Compound; Case; Method; Remark; E_seg,min (from a bulk Cu interstitial site, negative if bound) [eV]
N solute at the fcc Cu Σ5 (001) twist grain boundary; one solute atom per 0.64 nm²; RPBE; the same calculation in r2SCAN missed its lab check; -0.47